Simulation summary

Cd₄SSe₄Zn in R3m, no. 160, (112̄0) face, film thickness 6.3 Å / HSE06 hybrid DFT / surface formation energy: 0.3 J m⁻²
Hf3RuZn2 in P4/mmm, (110) surface, 4.6 Å film / DFT (PBEsol) / surface formation energy: 2.0 J m⁻²
AlPdSr₂ in R3m, no. 160, (112̄0) face, film thickness 4.4 Å / HSE06 hybrid DFT (remark: doubtful: it includes the strain energy of another functional's geometry) / surface formation energy: 0.6 J m⁻²
K4NaAt5 in R-3m, (11-20) surface, 10.0 Å film / mBEEF (remark: doubtful: it includes the strain energy of another functional's geometry) / surface formation energy: 0.2 J m⁻²
AgCuNiSn in Ama2, no. 40, (010) face, film thickness 13.4 Å / vdW-DF-cx (remark: doubtful: it includes the strain energy of another functional's geometry) / surface formation energy: 1.2 J m⁻²
Cs₂MoO₂S₂ in C2/c, no. 15, (001) face, film thickness 8.7 Å / DFT-LDA / surface formation energy: 0.2 J m⁻²
CoNi₄Sc₅ in P4/mmm, no. 123, (110) face, film thickness 6.6 Å / r2SCAN meta-GGA (remark: doubtful: it includes the strain energy of another functional's geometry) / surface formation energy: 1.6 J m⁻²
AlBa₂Zn in R3m, no. 160, (112̄0) face, film thickness 8.9 Å / BEEF-vdW (remark: doubtful: it includes the strain energy of another functional's geometry) / surface formation energy: 0.5 J m⁻²